DFT results

At the r2SCAN+U+rVV10 level, trigonal CeMnBr$_6$ (cerium manganese bromide) [P$\bar{3}$1m] shows a G of 5.7 GPa, a Young's modulus E of 14.9 GPa, a transverse contraction ratio of 0.31, a density ρ of 4.27 g/cc, a bulk modulus of elasticity of 11.7 GPa and a universal anisotropy factor A$_U$ of 7.0. At the r2SCAN meta-GGA level, hexagonal V$_3$ZnC$_2$ (vanadium zinc carbide) [P6$_3$/mmc] shows a G of 135 GPa, a Young's modulus E of 330 GPa, a transverse contraction ratio of 0.22, a density ρ of 6.15 g/cc, a bulk modulus of elasticity of 194 GPa and a universal anisotropy factor A$_U$ of 0.16. At the r2SCAN meta-GGA level, monoclinic Bi$_3$AuO$_6$ (bismuth gold oxide) [P2/m] shows a G of 30.9 GPa, a Young's modulus E of 83.2 GPa, a transverse contraction ratio of 0.34, a density ρ of 9.87 g/cc, a bulk modulus of elasticity of 81.3 GPa and a universal anisotropy factor A$_U$ of 2.0. At the r2SCAN meta-GGA level, cubic intermetallic Mo$_6$GaAl [Pm$\bar{3}$] shows a G of 129 GPa, a Young's modulus E of 327 GPa, a transverse contraction ratio of 0.27, a density ρ of 9.25 g/cc, a bulk modulus of elasticity of 240 GPa and a universal anisotropy factor A$_U$ of 0.16.